At the PET-OMat-S (machine-learned potential) level, monoclinic LaIn₂BiTe₂S₂ [P2/m] shows a volume of 33 Å^3/atom.